Calculated properties

r²SCAN+rVV10 predicts that the reaction HfCl4 → HfCl3* + Cl* at a full inhibitor layer of thiophene (bound by thiophene → C4H4S*; 2.5 per nm²), less one molecule per cell, on pristine Ru(0001) (simulation cell cross-section 1.57 nm²) (remark: an unconfirmed saddle) has a reacting Hf-Cl distance at the transition state of 4.41 Å, a reacting Hf-Ru distance at the transition state of 2.63 Å and a reacting Cl-Ru distance at the transition state of 2.41 Å.